Simulation summary

Formula	System	Functional	Remark	Vertical level above valence band of monolayer WS2 (charge +1 to +2) [eV]	Mass-weighted displacement ΔQ between the charge states (+2/+1) [amu^½ Å]
O vacancy near the interface of an amorphous HfO2 layer on a WS2 monolayer	site in the amorphous HfO2 film, 1.1 Å off interface 1, CN = 2 (Hf)	HSE06+D3(BJ)	one site in one model; one charge is only metastable; the defect moves or rebonds away from this site; a lower structure may be missing; this method missed its lab check; includes rebonding	1.19	14.3